Calculated properties

amorphous SiO2 with 4.1 OH per nm², band of the symmetric Si-O stretch of O bonded to two Si (mixed with the skeletal bend at Si bonded to C, Cl and two O; the higher in wavenumber of 2 such; 3 modes per cell) at the reacting site after the step O-H* + O-Si(nPr)Cl2* → (O)2Si(nPr)Cl* + HCl (earlier: Si(nPr)Cl3 binds at O-H and loses Cl as HCl), 1.5 nm² cell by r2SCAN+rVV10 (remark: such values missed their lab check in r2SCAN+rVV10; one small patch, and a learned potential made the glass; the product may have lower forms; less sure, as it couples to atoms that were held) => harmonic frequency ω of the band's lowest-frequency mode 785 cm-1, harmonic wavenumber of the highest mode in the band 842 cm-1, band position in the harmonic approximation with the electric vector perpendicular to the surface 797 cm-1, harmonic vibrational wavenumber for polarisation in the surface plane 804 cm-1
bare Ru(0001), band of the bend of CH bonded to two C and Ru (mixed with the C-C stretch of CH bonded to two C and Ru; the highest in wavenumber of 6 such; 2 modes per cell) at the reacting site before the step C5H5* + H* → CpH (earlier: CpH dissociates at a bond to H), 1.0 nm² cell by r2SCAN+rVV10 (remark: such values missed their lab check in r2SCAN+rVV10) => harmonic frequency ω of the band's lowest-frequency mode 1364 cm-1, harmonic wavenumber of the highest mode in the band 1382 cm-1